DFT results

Calculations on Cs3Cd2SnCl9 (space group P-3m1) with r2SCAN+rVV10 yield a formation energy of -1.8 eV per atom. With r²SCAN, we obtain for the 193Ir Mössbauer spectrum of La2NiIr (space group Amm2) an Ir Mössbauer isomer shift with respect to iridium metal of 2.49 mm/s. With r2SCAN+U shifted to the HSE06 gap, we obtain for GaCr(BO3)2 (space group R-3) a n(0) of 1.88, an electronic dielectric constant of 3.53, a refractive index at 589 nm of 1.90, a long-wavelength birefringence of 0.079, a birefringence at a wavelength of 589 nm of 0.084 and a Vd of 48. Calculations on TlAuSe (space group Imma) with r2SCAN+rVV10 yield a reflectivity for light of wavelength 450 nm of 44 %, a reflectivity for light of wavelength 550 nm of 43 %, a reflectivity for light of wavelength 633 nm of 40 % and a reflectivity for light of wavelength 650 nm of 40 %. With r2SCAN+U, we obtain for Li3Mn3TiO8 (space group P-1) an average Bader volume per Li atom of 3.1 Å^3, an average Bader volume per Mn atom of 8.1 Å^3, an average Bader volume per Ti atom of 6.5 Å^3 and an average Bader volume per O atom of 13.6 Å^3. Calculations on Y2Pt4AlSi3 (space group P-4m2) with r²SCAN yield an optical absorption per unit volume of a small spherical particle in water between 400 and 700 nm of 23 μm²/μm³ and an optical absorption per unit volume of a small spherical particle in water between 700 and 1350 nm of 7.1 μm²/μm³. Calculations on V2PdC (space group P6_3/mmc) with r²SCAN yield a DOS at the Fermi level of 0.75 per eV per atom. With r2SCAN+U, we obtain for BiFePaO5 (space group C2/c) a formation energy of -2.4 eV per atom. Calculations on Cr3Te2S2 (space group C2/m) with r²SCAN yield a rigidity modulus of 30.6 GPa, a Young's modulus of 78.9 GPa, a Poisson's ratio of 0.29, a crystal density of 5.23 g/cc, a modulus of hydrostatic compression of 61.9 GPa and a universal anisotropy index A^U of 0.46. Calculations on LaRhAs (space group P63/mmc) with r²SCAN yield a mean Bader charge on lanthanum atoms of 1.61 e, a mean Bader charge on rhodium atoms of -0.78 e and a mean Bader charge on arsenic atoms of -0.83 e. Calculations on Pd8In2Ge (space group Immm) with r²SCAN yield a Pd 4d PDOS per atom integrated over occupied states of 9.3, an occupied Pd 4d band centre relative to EF of -2.79 eV, an In 5s PDOS per atom integrated over occupied states of 1.1, an occupied In 5s band centre relative to EF of -6.27 eV, an In 5p PDOS per atom integrated over occupied states of 2.0 and an occupied In 5p band centre relative to EF of -3.58 eV. With r²SCAN, we obtain for Co5Al (space group P-62m) an Al magnetic moment of -0.08 Bohr magnetons.